When Ag2BaBSe4 (I-42m) is calculated with r2SCAN meta-GGA, the electronic density of states near the Fermi level (within about 0.2 eV) is 0.405 states/eV per atom. When ZnCu2PdY4 (R-3m) is calculated with DFT (PBEsol), the electronic density of states near the Fermi level (within about 0.2 eV) is 0.612 states/eV per atom, the GH is 36.94 GPa, the Hill Young's modulus EH is 96.11 GPa, the c11 is 130.6 GPa, the c12 is 57.33 GPa and the c13 is 53.40 GPa. When Zn2Ni6C (Fm-3m) is calculated with HSE06 hybrid DFT, the electronic density of states near the Fermi level (within about 0.2 eV) is 0.101 states/eV per atom. We ran HSE06 hybrid DFT on CoTa5 (0 1 0) (Cmmm) (slab thickness = 6.6 Å) and found that its electronic density of states near the Fermi level (within about 0.2 eV) is 0.730 states/eV per atom. We ran vdW-DF2 on SnAu3Sb2 (1 0 0) (I4/mmm) (slab thickness = 6.0 Å) and found that its electronic density of states near the Fermi level (within about 0.2 eV) is 0.526 states/eV per atom. We ran r2SCAN meta-GGA on the (100) surface of CoNiInSb (P21) (14.6 Å film) and found that its electronic density of states near the Fermi level (within about 0.2 eV) is 0.624 states/eV per atom. We ran HSE06 hybrid DFT on SnPd4Sc2Mg (11-20) (R-3m) (slab thickness = 4.6 Å) (remark: doubtful) and found that its electronic density of states near the Fermi level (within about 0.2 eV) is 0.377 states/eV per atom. When Fe4YAs2 (1 0 0) (P4_2/mnm) (slab thickness = 7.1 Å) is calculated with DFT (PBEsol), the electronic density of states near the Fermi level (within about 0.2 eV) is 0.855 states/eV per atom, the spin polarisation of the electronic states near the Fermi level is 12.92 % and the max. atomic spin moment ms is 2.185 Bohr magnetons. We ran r2SCAN meta-GGA on the (11-20) surface of HfTiAsP (P-3m1) (7.2 Å film) and found that its electronic density of states near the Fermi level (within about 0.2 eV) is 0.666 states/eV per atom. When the (001) surface of SrMgAu (Pnma) (4.5 Å film) is calculated with DFT (PBEsol), the electronic density of states near the Fermi level (within about 0.2 eV) is 0.597 states/eV per atom. We ran HSE06 hybrid DFT on InPtSr (10-10) (P-62m) (slab thickness = 19.7 Å) and found that its electronic density of states near the Fermi level (within about 0.2 eV) is 0.453 states/eV per atom. When AlNi2Mg (1 1 0) (Fm-3m) (slab thickness = 8.3 Å) is calculated with r2SCAN meta-GGA, the electronic density of states near the Fermi level (within about 0.2 eV) is 0.460 states/eV per atom.